## a-InGaZnO4 (cooling rate 270 K/ps), O atom (neighbours Ga at 1.84 Å (which has 4 O), Zn at 1.94 Å (4 O), In at 2.06 Å (5 O); 2.64 Å from the defect) at an O vacancy holding one H (charge +1; as H on metal; the missing O was bonded to 1 In and 3 Zn; nearest metals Zn at 1.9 Å, Zn at 1.9 Å, Zn at 2.3 Å, In at 2.4 Å and Ga at 3.6 Å)
r²SCAN ΔSCF results
remark: not checked against measurements; a learned potential made the glass; without the cell's charged background, about 0.2 eV higher per unit of positive charge
O 1s core-level binding energy shift relative to the O average in the defect-free film: 0.61 eV